First-principles data

Compound; System; Functional; Remark; Common logarithm of the net per-site reaction rate in s⁻¹ at 150 °C, competition from other reactions ignored; Common logarithm of the net per-site reaction rate in s⁻¹ at 250 °C, competition from other reactions ignored; Common logarithm of the net per-site reaction rate in s⁻¹ at 350 °C, competition from other reactions ignored; Common logarithm of the net per-site reaction rate in s⁻¹ at 450 °C, competition from other reactions ignored
amorphous SiO2 with 4.1×10¹⁴ OH/cm²; reaction O-H* + Ru(EtCp)(NC4H4) → O-Ru(NC4H4)* + EtCpH (Ru(EtCp)(NC4H4) = (ethylcyclopentadienyl)(pyrrolyl)ruthenium), 1.45 nm² supercell, gas pressure 10 Pa; transition-state theory on rev-vdW-DF2//r²SCAN+rVV10; "this method missed its lab check on sticking probabilities; a lower path may exist; an upper limit; one patch of a glass that a learned potential made; the adsorbed and transition states count from slightly different forms of the surface; the product can fall back, so it assumes a further step that takes 1 s; the reference surface relaxed to a lower form; the slab has a lower form; with estimated vibrations"; -18.2; -14.3; -11.6; -9.7